{"compound": "CsRbSe", "space_group": "P4/nmm", "method": "a model fitted to full electron-phonon transport (PBEsol, on bands fitted to HSE06's)", "maximum n-type power factor (direction-averaged, from a model fitted to full matrix elements) [μW/(cm K²)]": 2.2}
{"compound": "LiSmS2", "space_group": "R-3m", "system": "carriers: both", "method": "a model fitted to full electron-phonon transport (PBEsol, on bands fitted to HSE06's)", "maximum n-type power factor (direction-averaged, from a model fitted to full matrix elements) [μW/(cm K²)]": 10, "optimised power factor S²σ for hole doping (directional mean, model calibrated on full matrix elements) [μW/(cm K²)]": 3.8}
{"compound": "RbInSe2", "space_group": "I4/mcm", "system": "carriers: electrons", "method": "a model fitted to full electron-phonon transport (PBEsol, on bands fitted to HSE06's)", "maximum n-type power factor (direction-averaged, from a model fitted to full matrix elements) [μW/(cm K²)]": 3.8}
{"compound": "PbBiTeI3", "space_group": "P3m1", "system": "carriers: electrons", "method": "a model fitted to full electron-phonon transport (PBEsol, on bands fitted to HSE06's, with spin-orbit coupling)", "maximum n-type power factor (direction-averaged, from a model fitted to full matrix elements) [μW/(cm K²)]": 11}
{"compound": "Mg3(BO3)2", "space_group": "Pnnm", "system": "carriers: electrons", "method": "a model fitted to full electron-phonon transport (PBEsol, on bands fitted to HSE06's)", "maximum n-type power factor (direction-averaged, from a model fitted to full matrix elements) [μW/(cm K²)]": 3.9}
{"compound": "4H-PbI2", "space_group": "P6_3mc", "method": "a model fitted to full electron-phonon transport (PBEsol, on bands fitted to HSE06's, with spin-orbit coupling)", "maximum n-type power factor (direction-averaged, from a model fitted to full matrix elements) [μW/(cm K²)]": 3.1}
{"compound": "Ag2ZnTeI2", "space_group": "P3m1", "system": "carriers: electrons", "method": "a model fitted to full electron-phonon transport (PBEsol, on bands fitted to HSE06's, with spin-orbit coupling)", "maximum n-type power factor (direction-averaged, from a model fitted to full matrix elements) [μW/(cm K²)]": 7.2}
{"compound": "CaCdGe2O6", "space_group": "R3", "system": "carriers: electrons", "method": "a model fitted to full electron-phonon transport (PBEsol, on bands fitted to HSE06's)", "maximum n-type power factor (direction-averaged, from a model fitted to full matrix elements) [μW/(cm K²)]": 3.9}
{"compound": "CaMg2Sb2", "space_group": "P-3m1", "system": "carriers: electrons", "method": "a model fitted to full electron-phonon transport (PBEsol, on bands fitted to HSE06's)", "maximum n-type power factor (direction-averaged, from a model fitted to full matrix elements) [μW/(cm K²)]": 21}
{"compound": "rock-salt ZnO", "space_group": "Fm-3m", "system": "carriers: electrons", "method": "a model fitted to full electron-phonon transport (PBEsol, on bands fitted to HSE06's)", "maximum n-type power factor (direction-averaged, from a model fitted to full matrix elements) [μW/(cm K²)]": 4.9}
{"compound": "K3Au3Sb2", "space_group": "R-3m", "system": "carriers: electrons", "method": "a model fitted to full electron-phonon transport (PBEsol, on bands fitted to HSE06's, with spin-orbit coupling)", "maximum n-type power factor (direction-averaged, from a model fitted to full matrix elements) [μW/(cm K²)]": 12}
{"compound": "beta-GaSe", "space_group": "P63/mmc", "system": "carriers: electrons", "method": "a model fitted to full electron-phonon transport (PBEsol, on bands fitted to HSE06's)", "maximum n-type power factor (direction-averaged, from a model fitted to full matrix elements) [μW/(cm K²)]": 7.6}
{"compound": "Cd2SiO4", "space_group": "Fd-3m", "system": "carriers: electrons", "method": "a model fitted to full electron-phonon transport (PBEsol, on bands fitted to HSE06's)", "maximum n-type power factor (direction-averaged, from a model fitted to full matrix elements) [μW/(cm K²)]": 2.9}
{"compound": "NaNbSe2", "space_group": "P6_3/mmc", "system": "carriers: electrons", "method": "a model fitted to full electron-phonon transport (PBEsol, on bands fitted to HSE06's)", "maximum n-type power factor (direction-averaged, from a model fitted to full matrix elements) [μW/(cm K²)]": 40}